DFT results

Task: estimate the DFT-r2SCAN result for ScNiAl2 (Cmcm).
Answer: total magnetic moment per atom 0.0 Bohr magnetons per atom

Task: estimate the DFT-r2SCAN result for AuBiO2 (C2/c).
Answer: ρ 9.43 g/cm3 and atomisation energy per atom 3.57 eV atom⁻¹

Q: What does DFT-HSE06 give for RbSbSn (P6_3mc)?
A: The calculated energy band gap is 0.6 eV.

Task: estimate the HSEsol result for AlAs3Te6 (Cm).
Answer: E_form -0.1 eV atom⁻¹